{"compound": "fragmentation of gaseous RuBr₂⁺ to RuBr⁺ and a neutral Br atom", "method": "ωB97M-V//ωB97X-D3(BJ)", "remark": "not checked against measurements; a ground state's spin is unsure", "0 K dissociation energy [eV]": 1.91}